r2SCAN+rVV10 run on CuInO2 (11-20) (R-3m) covered by LaMg (110) (Pm-3m) finished: shortest distance across = 2.17 Å, interface dipole = -0.165 eV
r2SCAN+rVV10 run on MgB7 (001) (Imma) covered by Ti (10-11) (P63/mmc) finished: shortest distance across = 2.21 Å, interface dipole = 0.0344 eV
r2SCAN+rVV10 run on P6/mmm ZrB2(10-11) on I-42d AgGaTe2(110) finished: shortest distance across = 2.07 Å, interface dipole = -0.227 eV
r2SCAN+rVV10 run on BeSe (110) (F-43m) covered by NiSi2 (110) (Fm-3m) finished: shortest distance across = 2.49 Å, interface dipole = 0.0528 eV
r2SCAN+rVV10 run on Bi2O2Se (112) (I4/mmm) covered by In (101) (I4/mmm) finished: shortest distance across = 2.33 Å, interface dipole = 0.236 eV
r2SCAN+rVV10 run on Sr2Ta2O7 (010) (Cmcm) covered by Hf (10-11) (P63/mmc) finished: shortest distance across = 2.02 Å, interface dipole = 1.08 eV
r2SCAN+rVV10 run on P-3m1 PtTe2(0001) on P63mc GaN(10-10) finished: shortest distance across = 2.75 Å, interface dipole = -0.456 eV
r2SCAN+rVV10 run on InSb (111)A (F-43m) covered by Ti3AlC2 (0001) (P63/mmc) finished: shortest distance across = 2.72 Å, interface dipole = 0.383 eV
r2SCAN+rVV10 run on ZnS (110) (F-43m) covered by Mo (110) (Im-3m) finished: shortest distance across = 2.43 Å, interface dipole = 0.544 eV
r2SCAN+rVV10 run on CaSnF6 (01-12) (R-3) covered by Ag3Sn (100) (Pmmn) finished: shortest distance across = 2.70 Å, interface dipole = -0.185 eV
r2SCAN+rVV10 run on LaCuO2 (01-12) (R-3m) covered by TaN (100) (Fm-3m) finished: shortest distance across = 2.06 Å, interface dipole = 0.642 eV
r2SCAN+rVV10 run on DyNiSb (110) (F-43m) covered by C (110) (Fd-3m) finished: shortest distance across = 2.09 Å
r2SCAN+rVV10 run on Fm-3m Ir2P(111) on P63mc ZnO(0001)A finished: shortest distance across = 2.13 Å, interface dipole = -0.723 eV
r2SCAN+rVV10 run on AgGaSe2 (101) (I-42d) covered by Ag (110) (Fm-3m) finished: shortest distance across = 2.62 Å, interface dipole = -0.783 eV
r2SCAN+rVV10 run on SrO (100) (Fm-3m) covered by Co (100) (Fm-3m) finished: shortest distance across = 2.41 Å, interface dipole = 2.42 eV
r2SCAN+rVV10 run on AlGaAs2 (100) (P-4m2) [zincblende (110)] covered by RhTe (10-10) (P63/mmc), fit 3 finished: shortest distance across = 2.57 Å, interface dipole = 0.122 eV
r2SCAN+rVV10 run on GeS (100) (Pnma) covered by Zr2Se (010) (Pnnm) finished: shortest distance across = 2.47 Å, interface dipole = -0.728 eV
r2SCAN+rVV10 run on Ag3AsS4 (010) (Pmn21) covered by Zn (0001) (P63/mmc) finished: shortest distance across = 2.43 Å, interface dipole = -0.838 eV
r2SCAN+rVV10 run on AlInAs2 (100) (P-4m2) [zincblende (110)] covered by V2GaC (10-10) (P63/mmc) finished: shortest distance across = 2.52 Å, interface dipole = -0.0916 eV
r2SCAN+rVV10 run on Ba2PbO4 (112) (I4/mmm) covered by Co2Si (001) (Pnma) finished: shortest distance across = 1.66 Å, interface dipole = 1.48 eV
r2SCAN+rVV10 run on Cu2O (111) (Pn-3m) covered by NiSb (0001) (P63/mmc) finished: shortest distance across = 1.89 Å, interface dipole = -0.199 eV
r2SCAN+rVV10 run on SmSF (001) (P4/nmm) covered by Sb2Te (0001) (P-3m1) finished: shortest distance across = 3.33 Å, interface dipole = -0.533 eV
r2SCAN+rVV10 run on C (100) (Fd-3m) covered by Cu2CdSiTe4 (001) (I-42m) finished: shortest distance across = 1.93 Å
r2SCAN+rVV10 run on R-3m PtCoO2(0001) on R-3m NaInS2(10-14) finished: shortest distance across = 2.28 Å, interface dipole = 1.71 eV
r2SCAN+rVV10 run on AlInAs2 (112) (P-4m2) [zincblende (110)] covered by WC (10-10) (P-6m2) finished: shortest distance across = 1.98 Å, interface dipole = 1.18 eV
r2SCAN+rVV10 run on ZnGa2Se4 (100) (I-4) covered by Ta2AlC (0001) (P63/mmc) finished: shortest distance across = 2.50 Å, interface dipole = -0.846 eV
r2SCAN+rVV10 run on ZnGeP2 (100) (I-42d) covered by Mg (0001) (P63/mmc), fit 3 finished: shortest distance across = 2.44 Å, interface dipole = -0.930 eV
r2SCAN+rVV10 run on I23 Bi12GeO20(100) on P3221 SiO2(10-11), fit 2 finished: shortest distance across = 1.59 Å
r2SCAN+rVV10 run on Cmcm ScGe2(010) on P-3m1 CaMg2N2(10-11) finished: shortest distance across = 1.87 Å, interface dipole = 2.05 eV
r2SCAN+rVV10 run on Si (100) (Fd-3m) covered by Cu2HgSiTe4 (103) (I-42m), fit 2 finished: shortest distance across = 2.20 Å, interface dipole = -0.469 eV
r2SCAN+rVV10 run on Si2N2O (100) (Cmc21) covered by Ba4Sb2O (101) (I4/mmm), fit 2 finished: shortest distance across = 1.61 Å
r2SCAN+rVV10 run on AlGaN2 (010) (Pmc21) [wurtzite (10-10)] covered by CoSi2 (110) (Fm-3m), fit 4 finished: shortest distance across = 1.87 Å, interface dipole = 0.760 eV